Calculated properties

crystal; space group; system; method; remark; result
trigonal In₂Cd₂O₅; P3̄m1; freestanding sheet, layer number N = 1; HSE06@PBE; -; calculated band gap 1.92 eV
GeSb2Te4; R3m; sheet, 2 layers; r2SCAN; doubtful; ionization energy 5.19 eV
ScTaC2; R-3m; neutral Ta-on-Sc antisite, 28-atom cell, from the pure elements; SevenNet-l3i5 (machine-learned potential); -; defect formation energy -0.12 eV
trigonal ZrHfSe₄; P3̄m1; neutral H interstitial (Hᵢ), 24-site supercell; rev-vdW-DF2; -; calculated gap between filled and empty levels 0.000 eV
monoclinic SnGe₄SiN₈; C2/m; neutral N vacancy (V_N) (next to 3 Ge and 1 Si), 28 atoms per supercell, pure elements as reference; PBEsol; -; defect formation energy 2.74 eV
Cs2Pb2Cl3IBr2; Pmm2; -; LDA; -; energy of formation -1.53 eV/atom
cubic MnS (110); Fm3̄m; thickness t = 5.1 Å; LDA; -; surface energy 0.93 J/m2
TiGeSi; C2/c; (001) surface, 6.5 Å film; vdW-DF2; -; work function 3.88 eV
Si2N2O; Cmc21; -; PBE0@PBE; -; calculated band gap 7.26 eV
trigonal Ga₄P₂AsSb; P3m1; Si dopant on a Sb site (Si_Sb), substituted fraction x = 1/4; PBE; doubtful: the moment doesn't fit the electron count, so bands are partly filled on this k-mesh; "net spin moment of the cell 0.554 μB; largest spin moment on one atom 0.051 μB"
rhombohedral YKF₄ (112̄0); R3̄m; thickness t = 7.9 Å; SevenNet-l3i5 (machine-learned potential); -; surface energy 0.38 J/m2
tetragonal NiPtCo (100); P4/nmm; thickness t = 5.3 Å; PBEsol; doubtful; surface energy 2.12 J/m2